First-principles data

| Crystal | Case | Method | Remark | Result |
|---|---|---|---|---|
| dissociation of SiClN(C(CH3)(NCH3))(CH3)* into Me-amd* and SiCl* on the Si-terminated (011) surface of MnP-type RhSi (axes b < a < c) | Me-amd: N,N'-dimethylacetamidinate | RPBE//rev-vdW-DF2 | - | activation energy from the adsorbed reactant 0.73 eV |
| cleavage of adsorbed SiIOCH(CH2N(CH3)2)(CH3) into surface-bound 1-dimethylamino-2-propoxide and SiI on the nickel-terminated (100) face of delta-Ni2Si (axes chosen so that b < a < c) | dmap: 1-dimethylamino-2-propoxide | RPBE//rev-vdW-DF2 | further bonds break past the saddle | activation energy from the adsorbed reactant 1.22 eV |
| cleavage of adsorbed BHOC(CF3)(CHC(CF3)(O)) into surface-bound hexafluoroacetylacetonate and BH on the (211) face of rhodium | hfac: hexafluoroacetylacetonate | optB88-vdW//rev-vdW-DF2 | the same calculation in rev-vdW-DF2 missed its lab check; further bonds break past the saddle | activation energy from the adsorbed reactant 0.74 eV |
| the reaction CH3C(CH2)CC(CH2)CH3* → CH3C(CH)CC(CH2)CH3* + H* on Ru(10-11) | - | RPBE//rev-vdW-DF2 | - | activation energy from the adsorbed reactant 0.27 eV |
| the reaction Co(acac)3* → Co(CH3C(O)CHC(CH2)O)(acac)2* + H* on Si-terminated CoSi2(111) | acac: acetylacetonate | rev-vdW-DF2 | this method missed its lab check | activation energy from the adsorbed reactant 0.94 eV; energy of the activated complex relative to the reactant in the gas phase 0.01 eV |
| reaction Ti(cyclo[CCHCHCHCH])Cl3* → TiCl3* + cyclo[CCHCHCHCH]* on Al-terminated γ-TiAl(110) | - | rev-vdW-DF2 | this method missed its lab check | activation energy from the adsorbed reactant 0.58 eV |
| elementary step Nb(CH3O)5* + * → Nb(CH3O)4* + CH3O* on Si-terminated NbSi2(10-12) | - | rev-vdW-DF2 | this method missed its lab check; the saddle has no imaginary mode on a rigid slab | activation energy from the adsorbed reactant 0.12 eV; energy of the activated complex relative to the reactant in the gas phase -2.39 eV |
| *CHOH → *COH + *H on the N/Ti-terminated TiN(100) facet | - | RPBE//rev-vdW-DF2 | - | activation energy from the adsorbed reactant 1.22 eV |
| CH2C(C)CH2* dissociation to CH2CC* + CH2* on β-Mo2N(001) (Mo/N termination) | - | r2SCAN+rVV10//rev-vdW-DF2 | the same calculation in rev-vdW-DF2 missed its lab check; the program warned about an electronic state | activation energy from the adsorbed reactant 1.64 eV |
| the reaction CH3C(CH2)N* → CH3C(CH)N* + H* on Mo(321) | - | r2SCAN+rVV10//rev-vdW-DF2 | the same calculation in rev-vdW-DF2 missed its lab check | activation energy from the adsorbed reactant 0.52 eV |
| reaction H2* → 2 H* on Si-terminated ZrSi2(021) (axes c < a < b) | - | optB88-vdW//rev-vdW-DF2 | the same calculation in rev-vdW-DF2 missed its lab check | activation energy from the adsorbed reactant 0.37 eV; energy of the activated complex relative to the reactant in the gas phase 0.26 eV |
| SiCl3N(CH3)2(a) → N(CH3)2(a) + SiCl3(a) on the Si-terminated (111) surface of TiSi2 with the C54 structure | - | optB88-vdW//rev-vdW-DF2 | the same calculation in rev-vdW-DF2 missed its lab check; only an estimate, as no saddle converged | activation energy from the adsorbed reactant 1.30 eV; energy of the activated complex relative to the reactant in the gas phase 0.51 eV |
| surface reaction BH2Br_ads → BH2_ads + Br_ads on single-crystal W(110) | - | RPBE//rev-vdW-DF2 | - | activation energy from the adsorbed reactant 0.06 eV; energy of the activated complex relative to the reactant in the gas phase -2.25 eV |
| reaction Ni(dmap)* → Ni(CH3N(CH3)CH2C(CH3)O)* + H* on Al/Ni-terminated NiAl(110) | dmap: 1-dimethylamino-2-propoxide | r2SCAN+rVV10//rev-vdW-DF2 | the same calculation in rev-vdW-DF2 missed its lab check; the barrier may be too low, as DFT didn't follow the whole path | activation energy from the adsorbed reactant 1.10 eV |
| reaction Ni(dmap)* → Ni* + dmap* on Ni/Si-terminated NiSi(111) | dmap: 1-dimethylamino-2-propoxide | optB88-vdW//rev-vdW-DF2 | the same calculation in rev-vdW-DF2 missed its lab check | activation energy from the adsorbed reactant 1.07 eV |
| the reaction SiI3CH3* → SiI2CH3* + I* on Si-terminated Mo3Si(110) | - | rev-vdW-DF2 | this method missed its lab check | activation energy from the adsorbed reactant 0.21 eV; energy of the activated complex relative to the reactant in the gas phase -1.96 eV |
| surface reaction SiClOCH(CH2N(CH3)2)(CH3)(ads) → dmap(ads) + SiCl(ads) on NiSi2(111) (Si termination) | dmap: 1-dimethylamino-2-propoxide | rev-vdW-DF2 | this method missed its lab check | activation energy from the adsorbed reactant 0.19 eV |
| the reaction Cu(hfac)2* → Cu(CF3C(O)CC(CF3)O)(hfac)* + H* on Al-terminated θ-CuAl2(001) precovered with 3.8 CH3 per nm² | 1.83 nm² cell, hfac: hexafluoroacetylacetonate | RPBE//rev-vdW-DF2 | the surface itself rearranges; it may split as it lands; the search may have missed a lower arrangement of the layer | activation energy from the adsorbed reactant 2.86 eV |
| the reaction IrO(cod)* → Ir(cod)* + O* on Ir(111) | cod: 1,5-cyclooctadiene | rev-vdW-DF2 | this method missed its lab check | activation energy from the adsorbed reactant 0.07 eV |
| the reaction C2H5* → CH3CH* + H* on Co/Si-terminated CoSi(100) | - | RPBE//rev-vdW-DF2 | - | activation energy from the adsorbed reactant 0.55 eV |
| surface reaction SiH3SiH2(a) → SiH3(a) + SiH2(a) over Si-terminated PtSi(011) (axes b < a < c) | - | optB88-vdW//rev-vdW-DF2 | the same calculation in rev-vdW-DF2 missed its lab check | activation energy from the adsorbed reactant 0.82 eV |
| the reaction CNH* → CN* + H* on Hf/N-terminated HfN(100) | - | rev-vdW-DF2 | this method missed its lab check; the program warned about an electronic state | activation energy from the adsorbed reactant 0.87 eV |
| surface reaction CH3C(C)N_ads → CH3CC_ads + N_ads on single-crystal Co(0001) | - | r2SCAN+rVV10//rev-vdW-DF2 | the same calculation in rev-vdW-DF2 missed its lab check | activation energy from the adsorbed reactant 1.08 eV |
| reaction cyclo[C(CHCH2)CCHCHCH]* → cyclo[C(CH)CCHCHCH]* + CH2* on Si-terminated IrSi(011) (axes b < a < c) | - | r2SCAN+rVV10//rev-vdW-DF2 | the same calculation in rev-vdW-DF2 missed its lab check | activation energy from the adsorbed reactant 1.50 eV |